First-principles data

formula; space group; case; method; result
TaWMo2; P2/m; +2% biaxial strain in the (001) plane, other dimensions held; EAM (force field); "energy relative to the unstrained structure 23.18 meV atom⁻¹; average of the two in-plane principal stresses (tension taken as positive) 10.89 GPa"
MgZn4S4Se; R3m; -0.75% biaxial strain in the (10-10) plane; MACE-MPA-0 (machine-learned potential); "energy relative to the unstrained structure 0.842 meV atom⁻¹; average of the two in-plane principal stresses (tension taken as positive) -0.841 GPa"
Zn2Mg3O5; R-3m; -2% uniaxial strain along [1-100]; PBEsol; "energy relative to the unstrained structure 3.177 meV atom⁻¹; σ (uniaxial, tension positive) -5.411 GPa"
Ti2ZrBa3O9; P4mm; +2% biaxial strain in the (001) plane; SevenNet-l3i5 (machine-learned potential); "energy relative to the unstrained structure 8.364 meV atom⁻¹; average of the two in-plane principal stresses (tension taken as positive) 4.855 GPa"
vacancy-ordered double perovskite Cs2SnCl6; Fm-3m; +2% biaxial strain in the (001) plane, other dimensions held; PBEsol; "energy relative to the unstrained structure 1.946 meV atom⁻¹; average of the two in-plane principal stresses (tension taken as positive) 0.464 GPa"
GaInSc2N4; I4/mmm; -1.5% biaxial strain in the (001) plane; PBE; "energy relative to the unstrained structure 5.654 meV atom⁻¹; average of the two in-plane principal stresses (tension taken as positive) -5.236 GPa"
GaIn3P4; P-43m; -1% biaxial strain in the (001) plane; PET-OMat-S (machine-learned potential); "energy relative to the unstrained structure 1.385 meV atom⁻¹; average of the two in-plane principal stresses (tension taken as positive) -0.919 GPa"
Sn5Ge7; C2; +3% biaxial strain in the (010) plane, other dimensions held; PBEsol; "energy relative to the unstrained structure 12.10 meV atom⁻¹; average of the two in-plane principal stresses (tension taken as positive) 2.670 GPa"
CuAu-ordered Ga2AsP; P-4m2; -4.5% biaxial strain in the (001) plane, other dimensions held; GFN1-xTB (tight binding); "energy relative to the unstrained structure 46.31 meV atom⁻¹; average of the two in-plane principal stresses (tension taken as positive) -8.028 GPa"
GaMo2C MAX phase; P6_3/mmc; +2.4% biaxial strain in the (0001) plane; PET-OMAD-S (machine-learned potential); "energy relative to the unstrained structure 9.431 meV atom⁻¹; average of the two in-plane principal stresses (tension taken as positive) 4.953 GPa"
ScKSTe; R3m; -0.75% uniaxial strain along [11-20]; PBE; "energy relative to the unstrained structure 0.329 meV atom⁻¹; σ (uniaxial, tension positive) -0.469 GPa"
Zn3CdS4; Pm; -0.8% biaxial strain in the (100) plane; Stillinger-Weber (force field); "energy relative to the unstrained structure 1.196 meV atom⁻¹; average of the two in-plane principal stresses (tension taken as positive) -1.127 GPa"
WNb2Ta2C5; R-3m; +1% biaxial strain in the (0001) plane; PET-MAD-S 1.6 (machine-learned potential); "energy relative to the unstrained structure 2.509 meV atom⁻¹; average of the two in-plane principal stresses (tension taken as positive) 3.596 GPa"
In2Ga2AsSb3; Pm; -3% biaxial strain in the (100) plane; r²SCAN; "energy relative to the unstrained structure 20.55 meV atom⁻¹; average of the two in-plane principal stresses (tension taken as positive) -3.732 GPa"
spinel Ga2MgO4; -; +1% biaxial strain in the (001) plane; PET-OMAD-S (machine-learned potential); "energy relative to the unstrained structure 1.248 meV atom⁻¹; average of the two in-plane principal stresses (tension taken as positive) 1.895 GPa"
BiCuOTe; P4/nmm; +2% biaxial strain in the (100) plane; PBEsol; "energy relative to the unstrained structure 5.454 meV atom⁻¹; average of the two in-plane principal stresses (tension taken as positive) 2.276 GPa"
Ta2ScYO8; P2; +0.8% biaxial strain in the (001) plane; PBEsol; "energy relative to the unstrained structure 1.043 meV atom⁻¹; average of the two in-plane principal stresses (tension taken as positive) 2.015 GPa"
Zn5Hg3Se8; Pm; +2% biaxial strain in the (001) plane; LDA; "energy relative to the unstrained structure 6.436 meV atom⁻¹; average of the two in-plane principal stresses (tension taken as positive) 2.110 GPa"
Zr2SnBaO6; Pmm2; -1.2% biaxial strain in the (010) plane; MACE-MPA-0 (machine-learned potential); "energy relative to the unstrained structure 3.519 meV atom⁻¹; average of the two in-plane principal stresses (tension taken as positive) -3.160 GPa"
WSSe; R3m; +0.75% biaxial strain in the (0001) plane; SevenNet-l3i5+D3(BJ) (machine-learned potential); "energy relative to the unstrained structure 1.530 meV atom⁻¹; average of the two in-plane principal stresses (tension taken as positive) 1.776 GPa"
ZrHfGe2O8; P2; +3.38% shear strain between [010] and [001]; PET-OMAD-S (machine-learned potential); "energy relative to the unstrained structure 1.792 meV atom⁻¹; shear component of the stress tensor 1.506 GPa"
LaMnSi2; Cmcm; +1.2% biaxial strain in the (100) plane; SevenNet-l3i5 (machine-learned potential); "energy relative to the unstrained structure 2.531 meV atom⁻¹; average of the two in-plane principal stresses (tension taken as positive) 1.762 GPa"
21R-SiC; -; -1% biaxial strain in the (0001) plane; PET-MAD-S 1.6 (machine-learned potential); "energy relative to the unstrained structure 3.580 meV atom⁻¹; average of the two in-plane principal stresses (tension taken as positive) -5.675 GPa"
W3MoS8; Imm2; +0.8% biaxial strain in the (001) plane; MACE-MPA-0+D3(BJ) (machine-learned potential); "energy relative to the unstrained structure 1.222 meV atom⁻¹; average of the two in-plane principal stresses (tension taken as positive) 1.345 GPa"